Calculations on the HfTaB4 (11-20) surface (P6/mmm) (9.3 Å film) with r2SCAN yield an electronic DOS in a window of about ±0.2 eV centered on the Fermi energy of 0.149 states/eV per atom.
With PBEsol, we obtain for the (11-20) surface of NiCuAl3 (R3m) (4.2 Å film) (remark: doubtful) an electronic DOS in a window of about ±0.2 eV centered on the Fermi energy of 0.747 states/eV per atom.
Calculations on Sc3NiZn2 (Cmmm) with PBEsol yield an electronic DOS in a window of about ±0.2 eV centered on the Fermi energy of 0.717 states/eV per atom.
With EV93, we obtain for PtAu8 (I4/mmm) an electronic DOS in a window of about ±0.2 eV centered on the Fermi energy of 0.290 states/eV per atom.
With PBEsol, we obtain for the HfNiSi2 (1 0 0) surface (P4/nmm) (7.3 Å film) an electronic DOS in a window of about ±0.2 eV centered on the Fermi energy of 0.605 states/eV per atom.
Calculations on the Sr2ZnGa2 (0 1 0) surface (C2/m) (4.7 Å film) with HSE12 yield an electronic DOS in a window of about ±0.2 eV centered on the Fermi energy of 0.437 states/eV per atom.
Calculations on the (110) surface of Pd2Au2Cu (C2/m) (10.6 Å film) with optB88-vdW yield an electronic DOS in a window of about ±0.2 eV centered on the Fermi energy of 0.591 states/eV per atom.
With LDA, we obtain for the NbCu2Zn3 (1 1 0) surface (P4/mmm) (8.0 Å film) an electronic DOS in a window of about ±0.2 eV centered on the Fermi energy of 0.457 states/eV per atom.
Calculations on a (100) film of VZnGa2 (about 9 Å thick, with Nb for the outermost V) with vdW-DF-C09 yield an electronic DOS in a window of about ±0.2 eV centered on the Fermi energy of 0.738 states/eV per atom, a spin polarization near the Fermi level of 0.39 % and a largest atomic spin magnetic moment of 0.254 μ_B.
Calculations on a (001)-oriented film of CoRh2Te4 (about 12 Å thick (on the ordered crystal's own axes), with Se for the outermost Te) with PBEsol yield an electronic DOS in a window of about ±0.2 eV centered on the Fermi energy of 0.756 states/eV per atom.
With HSE06, we obtain for Pd7Ag2 (P-31m) an electronic DOS in a window of about ±0.2 eV centered on the Fermi energy of 0.895 states/eV per atom.
With PBEsol, we obtain for the Mg3Y4Bi (10-10) surface (R-3m) (7.7 Å film) an electronic DOS in a window of about ±0.2 eV centered on the Fermi energy of 1.171 states/eV per atom.
Calculations on the Pd2Te3 (11-20) surface (R-3m) (6.0 Å film) with r2SCAN yield an electronic DOS in a window of about ±0.2 eV centered on the Fermi energy of 0.541 states/eV per atom.
With WC, we obtain for the FeZn2 (0 0 1) surface (I4_1/amd) (21.8 Å film) an electronic DOS in a window of about ±0.2 eV centered on the Fermi energy of 0.579 states/eV per atom, a spin polarization near the Fermi level of -45.77 % and a largest atomic spin magnetic moment of 2.367 μ_B.
Calculations on the CaLaZn (1 1 0) surface (I4mm) (10.2 Å film) with HSE06 yield an electronic DOS in a window of about ±0.2 eV centered on the Fermi energy of 0.828 states/eV per atom.
Calculations on Sr2Ga3 (Cmcm) with PBEsol yield an electronic DOS in a window of about ±0.2 eV centered on the Fermi energy of 0.563 states/eV per atom, a shear modulus (VRH average) of 27.62 GPa, a modulus of elasticity (Hill average) of 67.09 GPa, a ν_VRH of 0.215, a longitudinal acoustic velocity (polycrystalline average) of 4.014 km/s and a vt (polycrystal) of 2.420 km/s.
With HSE03, we obtain for a (100) film of Y5P4S (about 9 Å thick ({310} on the underlying cubic axes), with Sc for the outermost Y) an electronic DOS in a window of about ±0.2 eV centered on the Fermi energy of 0.224 states/eV per atom.
Calculations on the Sc3Hf2N4 (0 0 1) surface (C2/m) (20.2 Å film) with r2SCAN+SOC yield an electronic DOS in a window of about ±0.2 eV centered on the Fermi energy of 0.400 states/eV per atom.
With HSEsol, we obtain for the (100) surface of Pd4Ag3Ga (I4/mmm) (4.2 Å film) an electronic DOS in a window of about ±0.2 eV centered on the Fermi energy of 0.112 states/eV per atom.
Calculations on the (11-20) surface of Hf6CN2 (P-31m) (8.3 Å film) with PBEsol (remark: doubtful) yield an electronic DOS in a window of about ±0.2 eV centered on the Fermi energy of 1.071 states/eV per atom.
With WC, we obtain for the CoPt2Cu4 (1 0 0) surface (Immm) (6.7 Å film) an electronic DOS in a window of about ±0.2 eV centered on the Fermi energy of 0.853 states/eV per atom, a spin polarization near the Fermi level of -60.75 % and a largest atomic spin magnetic moment of 1.985 μ_B.
Calculations on the (101) surface of Sc5Ru4In (P4/mmm) (6.3 Å film) with PBEsol (remark: doubtful) yield an electronic DOS in a window of about ±0.2 eV centered on the Fermi energy of 0.794 states/eV per atom.
Calculations on the MgIr2Zn6 (11-20) surface (R-3m) (7.3 Å film) with HSE06 (remark: doubtful) yield an electronic DOS in a window of about ±0.2 eV centered on the Fermi energy of 0.261 states/eV per atom.
With HSE06, we obtain for a (110)-oriented film of YScIrZn (about 10 Å thick, with Hf for the outermost Sc) an electronic DOS in a window of about ±0.2 eV centered on the Fermi energy of 0.577 states/eV per atom.
With r2SCAN+D3(BJ), we obtain for the Sc4RhCu2Ga (10-10) surface (R-3m) (6.6 Å film) an electronic DOS in a window of about ±0.2 eV centered on the Fermi energy of 0.623 states/eV per atom.
Calculations on the (10-10) surface of Sc3Pd2In3 (P-62m) (12.8 Å film) with HISS yield an electronic DOS in a window of about ±0.2 eV centered on the Fermi energy of 0.559 states/eV per atom.
With r2SCAN+SOC, we obtain for the Zr2Ir6B (1 1 1) surface (Fm-3m) (4.6 Å film) an electronic DOS in a window of about ±0.2 eV centered on the Fermi energy of 0.670 states/eV per atom.
Calculations on Pt2Au (I4/mmm) with v2-sregTM yield an electronic DOS in a window of about ±0.2 eV centered on the Fermi energy of 1.212 states/eV per atom and a Fermi velocity averaged over the Fermi surface of 3.696 10⁵ m/s.
Calculations on the Sc3SeS2 (1 0 0) surface (Immm) (7.4 Å film) with HSE12s yield an electronic DOS in a window of about ±0.2 eV centered on the Fermi energy of 0.424 states/eV per atom.
Calculations on the (100) surface of MnFe2Ni (I4/mmm) (5.2 Å film) with PBEsol (remark: doubtful) yield an electronic DOS in a window of about ±0.2 eV centered on the Fermi energy of 1.356 states/eV per atom, a spin polarization near the Fermi level of -36.64 % and a largest atomic spin magnetic moment of 3.212 μ_B.
With HSE12, we obtain for the Y6C2PS3 (0 1 0) surface (C2/m) (11.3 Å film) an electronic DOS in a window of about ±0.2 eV centered on the Fermi energy of 0.366 states/eV per atom.
With EV93, we obtain for the Y2Au2Bi (1 0 0) surface (P4/mbm) (11.8 Å film) (remark: doubtful) an electronic DOS in a window of about ±0.2 eV centered on the Fermi energy of 0.678 states/eV per atom.